DFT results

Crystal & Space group & System & Functional & Remark & Result \\
\hline
Au$_4$HfSc & - & (010)-oriented film, t$_{film}$ ≈ 9 Å, surface ∥ parent {100}_tet, Pt replacing the outermost Au & DFT-PBEsol & - & mean distance to the nearest neighbour 2.717 Å; height between the outermost atoms 6.891 Å; distance from a replaced site to the nearest atom of the rest of the film 2.624 Å \\
NpB12 & Fm-3m & (001) surface, 3.7 Å film & DFT-PBEsol & - & mean distance to the nearest neighbour 1.752 Å; distance between the film's outermost nuclei 2.417 Å; shortest distance between two atoms 1.645 Å \\
Ga$_4$NiTi$_5$ & P4/mmm & (110)-oriented surface, film thickness 3.9 Å & DFT (r2SCAN) & - & mean distance to the nearest neighbour 2.648 Å; distance between the film's outermost nuclei 2.036 Å; shortest distance between two atoms 2.418 Å \\
O$_4$TiV & - & (110)-oriented film, t$_{film}$ ≈ 14 Å, surface ∥ parent {112}_tet, S replacing the outermost O & DFT-PBEsol & - & mean distance to the nearest neighbour 1.862 Å; height between the outermost atoms 14.50 Å; distance from a replaced site to the nearest atom of the rest of the film 2.124 Å \\
CHf$_2$Zn & P6$_3$/mmc & (10-10)-oriented surface, film thickness 11.2 Å & DFT (r2SCAN) & - & mean distance to the nearest neighbour 2.343 Å; distance between the film's outermost nuclei 9.668 Å; shortest distance between two atoms 2.196 Å \\
ordered W$_{0.8}$Mo$_{0.2}$Si$_2$ & C2/m & (100)-oriented surface, film thickness 8.3 Å & DFT (r2SCAN) & - & mean distance to the nearest neighbour 2.545 Å; distance between the film's outermost nuclei 7.865 Å; shortest distance between two atoms 2.503 Å \\
Hf2Pt2AlSb & I-42d & (110) surface, 8.8 Å film & DFT (r2SCAN) & - & mean distance to the nearest neighbour 2.603 Å; distance between the film's outermost nuclei 7.091 Å; shortest distance between two atoms 2.526 Å \\
RuV & - & (110)-oriented film, ~8 Å thick, outermost Ru replaced by Mn & DFT-PBEsol & doubtful & mean distance to the nearest neighbour 2.416 Å; height between the outermost atoms 6.218 Å; distance from a replaced site to the nearest atom of the rest of the film 2.278 Å \\
hexagonal CdTe & - & (10-10)-oriented surface, film thickness 7.9 Å & DFT (r2SCAN) & - & mean distance to the nearest neighbour 2.769 Å; distance between the film's outermost nuclei 5.913 Å; shortest distance between two atoms 2.724 Å \\
Ti2MoPd & Fm-3m & (110) surface, 8.8 Å film & DFT (r2SCAN) & - & mean distance to the nearest neighbour 2.625 Å; distance between the film's outermost nuclei 6.529 Å; shortest distance between two atoms 2.593 Å \\
Al$_2$GaPSb$_2$ & Imm2 & (100)-oriented surface, film thickness 4.2 Å & hybrid DFT (HSE06) & - & mean distance to the nearest neighbour 2.412 Å; distance between the film's outermost nuclei 2.909 Å; shortest distance between two atoms 2.296 Å \\
Pd$_3$Ta & - & (10-10)-oriented film, thickness ≈ 14 Å, indexed as {10-10} in the underlying hexagonal cell, Au substituted for the outermost Pd & DFT-PBEsol & - & mean distance to the nearest neighbour 2.714 Å; height between the outermost atoms 12.79 Å; distance from a replaced site to the nearest atom of the rest of the film 2.763 Å \\
BiCaClO$_2$ & P2$_1$/m & (010)-oriented surface, film thickness 4.1 Å & hybrid DFT (HSE06) & - & mean distance to the nearest neighbour 2.227 Å; distance between the film's outermost nuclei 2.315 Å; shortest distance between two atoms 2.037 Å \\
BaBiCdF & - & (100)-oriented film, ~9 Å thick, indexed on the ordered crystal's axes, outermost Bi replaced by P & DFT-PBEsol & - & mean distance to the nearest neighbour 2.596 Å; height between the outermost atoms 6.654 Å; distance from a replaced site to the nearest atom of the rest of the film 2.609 Å \\
Cd$_2$Sm & - & (10-10)-oriented film, ~9 Å thick, outermost Cd replaced by In & DFT-PBEsol & - & mean distance to the nearest neighbour 3.058 Å; height between the outermost atoms 7.433 Å; distance from a replaced site to the nearest atom of the rest of the film 3.024 Å \\
PtAu4Ag & Cmc21 & (010) surface, 7.4 Å film & DFT (r2SCAN) & - & mean distance to the nearest neighbour 2.805 Å; shortest distance between two atoms 2.765 Å \\
Ni$_5$P$_2$Sr & Immm & (100)-oriented surface, film thickness 9.1 Å & DFT (r2SCAN) & - & mean distance to the nearest neighbour 2.300 Å; distance between the film's outermost nuclei 7.990 Å; shortest distance between two atoms 2.139 Å \\
Ag2Cu3In & Cm & (010) surface, 4.6 Å film & DFT-PBEsol & - & mean distance to the nearest neighbour 2.532 Å; distance between the film's outermost nuclei 4.122 Å; shortest distance between two atoms 2.414 Å \\
Ni8Cu & I4/mmm & (110) surface, 10.4 Å film & DFT (r2SCAN) & - & mean distance to the nearest neighbour 2.420 Å; distance between the film's outermost nuclei 8.655 Å; shortest distance between two atoms 2.405 Å \\
Sr2Pd2Bi3 & - & (100) film, about 11 Å thick (on the ordered crystal's own axes), with Sb for the outermost Bi & DFT-PBEsol & - & mean distance to the nearest neighbour 2.824 Å; height between the outermost atoms 8.165 Å; distance from a replaced site to the nearest atom of the rest of the film 2.615 Å \\
Au$_2$U & P6/mmm & (10-10)-oriented surface, film thickness 16.6 Å & DFT-PBEsol & not the ground state & mean distance to the nearest neighbour 2.822 Å; distance between the film's outermost nuclei 15.23 Å; shortest distance between two atoms 2.757 Å \\
AgCu$_8$ & R-3 & (0001)-oriented surface, film thickness 12.5 Å & DFT (r2SCAN) & - & mean distance to the nearest neighbour 2.537 Å; distance between the film's outermost nuclei 10.46 Å; shortest distance between two atoms 2.499 Å \\
MnPdTe2 & R3m & sheet, 1 layer & r²SCAN+rVV10 & - & mean distance to the nearest neighbour 2.675 Å; height between the outermost atoms 3.978 Å; lattice constant a 4.090 Å \\
As$_2$B$_4$PSb & Cm & (010)-oriented surface, film thickness 5.1 Å & DFT (r2SCAN) & - & mean distance to the nearest neighbour 2.010 Å; distance between the film's outermost nuclei 4.113 Å; shortest distance between two atoms 1.893 Å \\
AsBaMn$_2$P & I4mm & (100)-oriented surface, film thickness 7.6 Å & DFT-PBEsol & - & mean distance to the nearest neighbour 2.456 Å; distance between the film's outermost nuclei 6.104 Å; shortest distance between two atoms 2.199 Å \\
CoPSe & P2$_1$3 & (001)-oriented surface, film thickness 5.5 Å & DFT (r2SCAN) & - & mean distance to the nearest neighbour 2.212 Å; distance between the film's outermost nuclei 3.847 Å; shortest distance between two atoms 2.164 Å \\
AuCa$_3$Pd$_2$ & P4/mmm & (110)-oriented surface, film thickness 7.4 Å & DFT (r2SCAN) & - & mean distance to the nearest neighbour 2.972 Å; distance between the film's outermost nuclei 5.111 Å; shortest distance between two atoms 2.853 Å \\
L12 Ni$_3$Sn & Pm-3m & (111)-oriented surface, film thickness 8.5 Å & DFT (r2SCAN) & - & mean distance to the nearest neighbour 2.529 Å; distance between the film's outermost nuclei 6.821 Å; shortest distance between two atoms 2.504 Å \\
BaCuGa$_2$Pd & P4/nmm & (110)-oriented surface, film thickness 4.4 Å & DFT (r2SCAN) & - & mean distance to the nearest neighbour 2.591 Å; distance between the film's outermost nuclei 2.820 Å; shortest distance between two atoms 2.441 Å \\
PSc$_5$Se$_4$ & I4/m & (100)-oriented surface, film thickness 4.3 Å & DFT (r2SCAN) & - & mean distance to the nearest neighbour 2.575 Å; distance between the film's outermost nuclei 3.943 Å; shortest distance between two atoms 2.534 Å \\
Rh$_2$Y$_2$Zn & Immm & (010)-oriented surface, film thickness 8.7 Å & DFT (r2SCAN) & - & mean distance to the nearest neighbour 2.633 Å; distance between the film's outermost nuclei 8.120 Å; shortest distance between two atoms 2.442 Å \\
PtSe$_4$V & C2/m & freestanding sheet, 2 ML & r²SCAN+D3(BJ) & - & mean distance to the nearest neighbour 2.451 Å; height between the outermost atoms 9.339 Å; mean spacing of the layers 6.028 Å \\